Calculated properties

We ran r2SCAN+D3(BJ) on Nb3 Te8 V1 (R-3m) (remark: not the ground state) and found that its density of states within about 0.4 eV of the Fermi level is 0.456 states/eV per atom, its spin polarisation near the Fermi level is 15.88 % and its largest spin moment on one atom is 2.007 μB.

We ran DFT-r2SCAN on an Y atom occupying a Mo lattice site (Y_{Mo}) (12-fold site) in B2 Mo3 (P4/mbm) (16.7% Y-doped) and found that its density of states within about 0.4 eV of the Fermi level is 0.473 states/eV per atom.

We ran BLYP on Sc2Co3Al (R-3m) and found that its density of states within about 0.4 eV of the Fermi level is 1.199 states/eV per atom.

When Ba4 In6 Sr1 (P-6m2) is calculated with DFT-HSE06, the density of states within about 0.4 eV of the Fermi level is 0.592 states/eV per atom.

When Fe13 Sn3 (Pm-3m) is calculated with SCAN+rVV10, the density of states within about 0.4 eV of the Fermi level is 0.597 states/eV per atom, the spin polarisation near the Fermi level is -42.40 % and the largest spin moment on one atom is 2.860 μB.

When Pd1 S6 Ta2 (C2/m) is calculated with rVV10, the density of states within about 0.4 eV of the Fermi level is 0.139 states/eV per atom, the shear modulus (Hill average) is 24.26 GPa, the Young's modulus (Hill average) is 62.22 GPa and the Poisson's ratio (Hill average) is 0.282.

When a neutral O vacancy (next to 2 Ru and 1 W) in RuWO5 (Pmma) (28-atom cell) is calculated with DFT-HSE06, the density of states within about 0.4 eV of the Fermi level is 0.099 states/eV per atom.

When 1T-VS2 (P-3m1) is calculated with v2-sregTM, the density of states within about 0.4 eV of the Fermi level is 0.566 states/eV per atom, the spin polarisation near the Fermi level is 39.65 % and the largest spin moment on one atom is 0.896 μB.

We ran DFT-PBEsol on Fe4 Ir3 Ni1 (C2/m) (remark: not the ground state) and found that its density of states within about 0.4 eV of the Fermi level is 1.249 states/eV per atom, its spin polarisation near the Fermi level is 11.51 % and its largest spin moment on one atom is 2.155 μB.

When a neutral In-on-Y antisite defect (In_{Y}) (site 5 of 5) in Al1 In3 Y12 (P4/mmm) (32-atom simulation cell) is calculated with DFT-r2SCAN, the density of states within about 0.4 eV of the Fermi level is 1.085 states/eV per atom.

When a Se atom occupying a Mo lattice site (Se_{Mo}) in Mo1 P2 (Cmc2_1) (substitution level 1/12) is calculated with DFT-PBEsol, the density of states within about 0.4 eV of the Fermi level is 0.192 states/eV per atom.

When a Sn atom occupying a Hf lattice site (Sn_{Hf}) (13-fold site) in Hf5 Te4 (I4/m) (substitution level 1/15) is calculated with DFT-r2SCAN, the density of states within about 0.4 eV of the Fermi level is 0.507 states/eV per atom.

We ran DFT-r2SCAN on Ge1 Mo2 Rh12 Sn1 (I4/mmm) and found that its density of states within about 0.4 eV of the Fermi level is 0.662 states/eV per atom and its energy of mixing from MoRh6Sn and MoRh6Ge in the P4/mmm structure is 6.687 meV/atom.

When Ag1 Au6 Sn8 (R-3) is calculated with DFT-r2SCAN, the density of states within about 0.4 eV of the Fermi level is 0.383 states/eV per atom.

We ran DFT-PBEsol on Mn2Ga3 (P4/m) and found that its density of states within about 0.4 eV of the Fermi level is 0.537 states/eV per atom, its spin polarisation near the Fermi level is -15.14 % and its largest spin moment on one atom is 2.507 μB.

We ran HISS on Hf1 Nb2 Sn2 Zr1 (I4mm) and found that its density of states within about 0.4 eV of the Fermi level is 0.398 states/eV per atom.